Relaxed structures from a DFT study of interstitial H near the interface of SiO2 on the polar faces of GaN

They can include metastable forms and reference structures, such as a clean host or a free molecule. Learned potentials proposed many of the starting structures, and made any amorphous part.

A periodic cell (Ga158H13N150O146Si66, charge -1), relaxed in HSE06:
533
Lattice="11.0371 11.4701 0 -11.9201 11.4701 0 0.483 -0.349 25.1699" pbc="T T T"
N -9.176 8.865 0.449
N 2.303 8.864 0.443
N -3.02 7.221 0.515
N -3.461 18.694 0.512
N -6.885 11.128 0.617
N 4.592 11.13 0.612
N -2.1 4.2 0.707
N 3.224 5.749 0.723
N 0.118 6.496 0.726
N -6.068 8.026 0.701
N 5.411 8.027 0.695
N -2.541 15.67 0.706
N -5.671 16.366 0.75
N 2.778 17.218 0.724
N -0.325 17.966 0.726
N -0.77 9.58 0.831
N 5.803 16.367 0.75
N -1.209 21.052 0.832
N -1.166 1.207 0.912
N 1.01 3.487 0.856
N -3.759 10.362 0.851
N 7.719 10.37 0.851
N -10.028 11.948 0.857
N 1.446 11.945 0.854
N -1.611 12.675 0.913
N -4.724 13.41 0.907
N 6.752 13.413 0.902
N 0.565 14.954 0.857
N -7.809 14.207 0.971
N 3.664 14.208 0.971
Ga -7.407 9.363 1.232
Ga 4.072 9.364 1.224
Ga -3.469 5.449 1.27
Ga 1.881 7.077 1.272
Ga -1.225 7.752 1.262
Ga -4.282 8.56 1.336
Ga 7.198 8.563 1.33
Ga -10.45 10.107 1.328
Ga 1.027 10.103 1.322
Ga -3.907 16.922 1.27
Ga 1.436 18.548 1.274
Ga -1.666 19.224 1.261
Ga -2.505 2.449 1.44
Ga 2.764 4.011 1.443
Ga -0.358 4.755 1.369
Ga 4.999 6.217 1.377
Ga -5.161 11.597 1.396
Ga 6.314 11.601 1.39
Ga -8.199 12.37 1.363
Ga 3.275 12.369 1.359
Ga -2.946 13.92 1.445
Ga 2.318 15.482 1.446
Ga -0.8 16.226 1.371
Ga 4.551 17.687 1.381
Ga 0.564 1.721 1.502
Ga -2.026 10.904 1.499
Ga 9.454 10.906 1.496
Ga 0.119 13.189 1.505
Ga -6.041 14.672 1.532
Ga 5.433 14.672 1.529
N -1.232 7.791 3.247
N -7.392 9.333 3.227
N 4.088 9.333 3.22
N -1.672 19.263 3.244
N -0.336 4.741 3.322
N -3.426 5.514 3.256
N -6.501 6.273 3.318
N 4.985 6.272 3.314
N 1.896 7.062 3.251
N -4.294 8.551 3.284
N 7.187 8.552 3.278
N -10.457 10.087 3.285
N 1.018 10.084 3.281
N 6.305 11.608 3.344
N -8.24 12.378 3.337
N 3.232 12.376 3.333
N -0.778 16.211 3.323
N -3.862 16.983 3.257
N 1.451 18.534 3.25
N 0.582 1.697 3.418
N -2.532 2.457 3.388
N 2.766 3.995 3.373
N -2.066 10.86 3.419
N 9.414 10.864 3.416
N -5.171 11.606 3.352
N 0.137 13.164 3.422
N -2.972 13.926 3.393
N -6.053 14.679 3.442
N 5.421 14.679 3.438
N 2.319 15.467 3.376
Ga 0.117 6.54 3.906
Ga -2.977 7.277 3.941
Ga -6.07 8.065 3.931
Ga 5.412 8.065 3.925
Ga -9.135 8.827 3.94
Ga 2.346 8.831 3.932
Ga -0.741 9.556 3.949
Ga -0.326 18.01 3.909
Ga -3.415 18.748 3.941
Ga -1.182 21.027 3.949
Ga -1.193 1.19 4.019
Ga 0.998 3.492 3.999
Ga -2.109 4.259 3.963
Ga -5.17 5.015 3.983
Ga 3.216 5.787 3.952
Ga -3.847 10.33 3.978
Ga 7.631 10.332 3.967
Ga -6.937 11.094 3.968
Ga 4.54 11.095 3.96
Ga -10.009 11.866 3.965
Ga 1.465 11.862 3.965
Ga -1.637 12.656 4.026
Ga -4.732 13.387 4.016
Ga 6.744 13.388 4.008
Ga -7.835 14.168 4.009
Ga 3.636 14.166 4.003
Ga 0.55 14.963 4.005
Ga -2.547 15.729 3.972
Ga -5.604 16.485 3.986
Ga 2.765 17.261 3.959
N 0.998 3.481 5.926
N -2.113 4.265 5.909
N -5.184 5.02 5.926
N 3.231 5.777 5.895
N 0.125 6.537 5.875
N -2.979 7.291 5.901
N -6.059 8.063 5.899
N 5.424 8.063 5.893
N -9.132 8.832 5.897
N 2.349 8.84 5.89
N -0.736 9.568 5.899
N -3.848 10.334 5.929
N 7.628 10.339 5.914
N -6.936 11.101 5.928
N 4.541 11.102 5.919
N -10.022 11.873 5.91
N 1.45 11.862 5.913
N -4.747 13.399 5.949
N 6.727 13.402 5.939
N 3.631 14.176 5.947
N 0.547 14.949 5.932
N -2.548 15.73 5.918
N -5.612 16.487 5.928
N 2.773 17.255 5.902
N -0.321 18.008 5.871
N -3.414 18.763 5.896
N -1.175 21.044 5.894
N -1.194 1.186 5.958
N -1.64 12.643 5.966
N -7.838 14.181 5.956
Ga -0.334 4.746 6.528
Ga 1.906 7.05 6.503
Ga -1.213 7.803 6.537
Ga -2.069 10.831 6.548
Ga 9.408 10.84 6.528
Ga 3.205 12.375 6.55
Ga -2.981 13.938 6.541
Ga 8.492 13.94 6.529
Ga 1.44 18.518 6.536
Ga -1.648 19.274 6.546
Ga 0.594 1.689 6.559
Ga 2.752 4.009 6.558
Ga -3.434 5.524 6.591
Ga 4.989 6.284 6.575
Ga -4.298 8.559 6.575
Ga 7.189 8.562 6.567
Ga -7.374 9.322 6.579
Ga 4.111 9.323 6.571
Ga -10.461 10.099 6.561
Ga 1.012 10.092 6.57
Ga -5.167 11.613 6.575
Ga 6.31 11.614 6.562
Ga -8.268 12.38 6.559
Ga 0.147 13.153 6.56
Ga -6.056 14.704 6.566
Ga 5.411 14.702 6.552
Ga 2.304 15.48 6.552
Ga -0.774 16.23 6.55
Ga -3.863 16.997 6.6
Ga 4.53 17.756 6.578
N 1.929 7.052 8.428
N 0.608 1.687 8.51
N 2.722 4.022 8.495
N -0.342 4.728 8.468
N 4.998 6.279 8.536
N -1.222 7.804 8.487
N -4.292 8.565 8.538
N 7.196 8.575 8.521
N -7.36 9.324 8.549
N 4.125 9.325 8.541
N -10.449 10.119 8.515
N 1.012 10.096 8.542
N -2.05 10.816 8.494
N 9.42 10.845 8.462
N -5.157 11.619 8.528
N 6.316 11.627 8.514
N -8.27 12.391 8.506
N 3.198 12.38 8.496
N 0.161 13.138 8.507
N -2.995 13.932 8.462
N 8.47 13.947 8.45
N -6.063 14.715 8.512
N 5.397 14.714 8.494
N 2.278 15.493 8.481
N -0.777 16.215 8.486
N 4.528 17.754 8.538
N 1.441 18.521 8.468
N -1.657 19.294 8.485
N -3.46 5.523 8.551
N -3.876 16.997 8.552
Ga 0.158 6.531 8.995
Ga -1.654 12.651 9.015
Ga 9.822 12.668 8.993
Ga 3.603 14.21 9.05
Ga -2.114 4.238 9.121
Ga 2.332 8.803 9.135
Ga -6.935 11.141 9.126
Ga 4.544 11.144 9.117
Ga -4.746 13.428 9.142
Ga 6.717 13.435 9.122
Ga -7.859 14.216 9.066
Ga -2.539 15.702 9.138
Ga -0.331 18.016 9.118
Ga 1.873 20.278 9.141
Ga 0.977 3.474 9.179
Ga 3.223 5.783 9.174
Ga -2.976 7.293 9.197
Ga -6.033 8.034 9.212
Ga 5.468 8.038 9.2
Ga -0.734 9.55 9.203
Ga -3.809 10.348 9.171
Ga 7.672 10.358 9.151
Ga -10.011 11.882 9.217
Ga 1.464 11.87 9.215
Ga 0.534 14.938 9.162
Ga 5.806 16.469 9.24
Ga 2.746 17.256 9.185
Ga -3.397 18.78 9.212
Ga -1.169 21.056 9.165
Ga -5.63 16.473 9.255
N 0.223 6.533 10.859
N -1.682 12.652 10.893
N 9.785 12.713 10.865
N 3.546 14.236 10.928
N -7.911 14.253 10.949
N -0.343 18.026 11.003
N -2.131 4.234 11.055
N 3.24 5.777 11.094
N 2.37 8.807 11.081
N -3.741 10.37 11.116
N 7.735 10.398 11.097
N -6.946 11.156 11.107
N 4.532 11.161 11.098
N -4.78 13.427 11.09
N 6.675 13.45 11.068
N 0.481 14.878 11.13
N -2.553 15.667 11.053
N 2.739 17.251 11.104
N -3.417 18.783 11.149
N 1.906 20.28 11.079
N -1.11 21.091 11.11
N 0.901 3.453 11.197
N -2.98 7.279 11.172
N -6.018 8.058 11.23
N 5.477 8.066 11.21
N -0.69 9.486 11.232
N -9.978 11.915 11.266
N 1.493 11.869 11.272
N -5.659 16.446 11.275
N 5.754 16.443 11.254
Ga -7.382 9.347 11.468
Ga 4.125 9.35 11.454
Ga -0.38 4.858 11.59
Ga 9.542 10.956 11.613
Ga 0.011 13.056 11.648
Ga 8.472 13.914 11.649
Ga 0.434 1.595 11.679
Ga -1.138 7.604 11.656
Ga -1.939 10.908 11.676
Ga -5.123 11.634 11.704
Ga 6.356 11.649 11.684
Ga -8.164 12.538 11.721
Ga 3.302 12.53 11.724
Ga -2.982 13.896 11.685
Ga -6.174 14.609 11.725
Ga 5.262 14.602 11.712
Ga -0.797 16.258 11.665
Ga 2.724 4.013 11.781
Ga -3.476 5.462 11.767
Ga 1.9 7.006 11.771
Ga 2.252 15.468 11.767
Ga -3.826 16.965 11.773
Ga 1.382 18.48 11.815
Ga -1.61 19.28 11.838
Ga 4.936 6.278 11.946
Ga -4.227 8.624 11.877
Ga 7.274 8.634 11.866
Ga 1.088 10.034 11.915
Ga -10.402 10.068 11.886
Ga 4.425 17.744 11.964
O -0.864 6.066 13.042
O 10.522 11.827 13.139
O -0.958 11.738 13.174
O -7.003 13.529 13.2
O 4.387 13.529 13.197
H 2.72 3.937 13.31
H 1.685 6.924 13.285
H 2.273 15.378 13.293
H 1.278 18.459 13.335
O -5.271 11.3 13.444
O 6.204 11.405 13.437
O -2.919 13.435 13.444
O 8.516 13.493 13.41
O -0.787 16.598 13.434
H -1.572 19.433 13.366
O -3.465 16.803 13.52
O -3.289 5.274 13.554
O -9.953 9.806 13.625
O -4.1 8.924 13.672
O 7.303 8.992 13.652
O 1.469 9.724 13.655
O 4.807 6.358 13.774
O 4.3 17.813 13.794
Si -1.872 5.574 14.231
Si 9.39 12.412 14.213
Si -2.064 12.344 14.26
Si -2.088 16.761 14.343
Si -4.408 10.343 14.397
Si 7.049 10.415 14.372
O -2.978 11.082 14.739
O 8.498 11.141 14.701
Si -6.911 13.873 14.808
Si 4.431 13.901 14.802
O -1.284 4.261 14.939
O 3.18 8.056 14.918
Si -9.09 9.483 14.926
Si 2.376 9.457 14.941
O -5.75 15.022 14.905
O 5.536 15.107 14.884
O 2.7 19.524 14.944
O -7.907 10.603 14.963
O 3.521 10.617 14.962
Si 3.963 6.656 15.114
Si 3.432 18.097 15.127
O 2.842 5.479 15.335
O -1.89 6.81 15.275
O -8.356 14.397 15.308
O 2.965 14.368 15.302
O 2.297 16.931 15.32
O -2.063 18.071 15.336
O -0.874 1.679 15.427
O -2.093 15.502 15.357
O -1.289 13.006 15.514
O 1.015 3.478 15.672
O -5.36 10.226 15.716
O 6.094 10.297 15.693
O -6.501 12.635 15.746
O 4.897 12.681 15.742
O 0.433 14.96 15.811
Si -0.557 3.195 15.905
Si 2.526 4.006 15.916
Si 1.961 15.475 15.939
O -4.154 5.825 16.024
Si -6.732 11.048 15.982
Si 4.705 11.085 15.968
Si -1.094 14.509 16.107
O -4.415 17.169 16.055
Si -5.065 15.676 16.227
Si 6.304 15.762 16.153
O 1.509 9.508 16.293
O 1.088 21.045 16.279
Si -2.994 6.911 16.437
Si -3.226 18.247 16.427
O -6.742 6.7 16.548
O 4.844 6.766 16.513
O 8.326 8.362 16.604
O 7.463 14.756 16.643
O -3.313 8.486 16.686
O -0.996 9.817 16.875
O -4.083 14.593 16.908
O -1.401 21.328 16.866
O -6.287 15.883 17.278
O 5.193 15.858 17.331
O -1.13 3.323 17.433
O 2.652 4.066 17.502
Si 0.483 9.543 17.508
Si 9.046 9.543 17.46
Si -2.47 9.605 17.518
O -7.237 10.766 17.492
O 4.209 10.784 17.478
O 2.209 15.562 17.512
Si 0.073 21.048 17.5
O 8.081 10.833 17.64
O -1.582 14.53 17.673
Si 5.312 5.904 17.826
O -2.387 6.406 17.849
O -3.357 10.939 17.758
Si 4.814 17.347 17.868
O -2.728 17.827 17.913
Si -2.664 3.152 17.985
Si -3.127 14.539 18.217
O 0.528 8.129 18.322
O 0.116 19.626 18.299
O -10.538 10.776 18.522
O 0.902 10.756 18.515
O -4.884 6.372 18.698
O 6.643 6.373 18.67
O 8.125 13.205 18.702
Si 2.786 4.83 18.896
O 4.093 5.793 18.881
Si 7.564 11.706 18.918
Si 2.296 16.299 18.922
O 3.623 17.236 18.949
O -2.105 9.12 19.025
O 9.39 9.128 18.996
Si -7.06 11.227 19.03
Si 4.428 11.256 19.009
O -3.129 4.286 19.06
Si -3.35 5.898 19.05
Si -3.932 11.685 19.097
O 5.978 11.682 19.113
O -3.415 13.204 19.062
Si -3.756 17.378 19.081
O 1.491 5.757 19.177
O -5.517 11.618 19.213
O -3.544 15.772 19.195
O 1.008 17.239 19.191
O -7.919 12.58 19.285
O 3.559 12.599 19.285
Si 1.008 7.241 19.592
Si 0.542 18.736 19.587
O 2.936 3.622 19.939
O -7.493 9.99 20.006
O 4.008 10.019 19.998
Si -10.721 11.302 20.048
Si 0.739 11.28 20.045
O 2.422 15.08 19.955
O 2.281 7.986 20.249
O 1.663 1.365 20.288
Si 9.438 10.069 20.32
O 8.157 11.042 20.278
O 1.207 12.81 20.284
Si -8.778 13.535 20.28
Si 2.676 13.529 20.283
O 1.813 19.455 20.274
O -2.855 6.537 20.444
Si -2.035 10.019 20.375
O -3.357 10.933 20.418
O 10.691 11.079 20.436
O -0.802 11.057 20.457
O -3.332 18.076 20.469
O -0.224 7.032 20.649
O -0.702 18.578 20.634
Si 2.861 9.332 20.932
Si -8.637 9.328 20.951
O 1.649 10.392 21.033
O -9.829 10.412 21.053
Si -1.687 7.278 21.289
Si -2.157 18.822 21.29
O -1.931 8.866 21.48
O -2.435 20.411 21.461
O -7.952 13.643 21.66
O 3.509 13.643 21.661
O 4.908 11.512 22.35
O -6.566 11.507 22.356
O -8.241 8.914 22.477
O 3.241 8.914 22.461
O -1.831 6.712 22.826
Si -7.084 12.947 22.809
Si 4.385 12.949 22.806
O -2.263 18.234 22.823
O -5.74 8.962 23.425
O 5.727 8.966 23.421
O 4.931 4.493 23.509
O 1.129 7.651 23.527
O 4.485 15.964 23.508
O 0.681 19.128 23.536
O -1.685 2.239 23.623
O -3.115 4.406 23.644
O -0.41 4.595 23.556
O 2.339 5.052 23.57
O -5.879 13.722 23.572
O -2.128 13.714 23.623
O 5.591 13.722 23.568
O -3.553 15.89 23.642
O -0.859 16.078 23.551
O 1.893 16.528 23.569
O 1.126 1.188 23.748
O -4.5 6.572 23.669
O 6.978 6.576 23.663
O 0.68 12.654 23.744
O 4.28 6.922 23.816
O -3.139 8.641 23.823
O 8.318 8.648 23.832
Si 2.299 8.701 23.785
Ga -5.872 10.701 23.797
O -1.569 10.661 23.838
Ga 5.605 10.706 23.79
O 9.911 10.66 23.842
O -4.129 11.225 23.826
O 7.348 11.23 23.818
O 3.839 18.392 23.821
Si 1.853 20.174 23.797
Ga 0.773 5.901 23.938
Si -2.946 7.056 23.944
O -9.813 10.209 23.883
O 1.669 10.206 23.874
Ga 0.327 17.376 23.938
Si -3.389 18.534 23.943
O -8.219 12.518 23.955
O 3.255 12.517 23.955
Ga -5.312 15.482 23.968
Ga 6.161 15.48 23.97
Ga -0.618 0.899 24.11
Si -1.683 3.775 24.055
Si 3.785 5.394 24.099
Si -5.737 7.564 24.104
Si 5.741 7.567 24.098
Ga -1.066 12.371 24.11
Si -2.125 15.251 24.054
Si 3.34 16.865 24.1
Si -3.03 10.17 24.255
Si 8.446 10.177 24.254
Si -9.598 11.756 24.27
Si 1.876 11.754 24.267
H 1.504 3.084 25.005
H -0.344 9.352 24.987
H 7.208 13.028 25.048
H 1.06 14.552 25.006
H -0.781 20.824 24.988
H -4.27 13.025 25.054
H -7.249 13.874 25.128
H 4.221 13.876 25.127
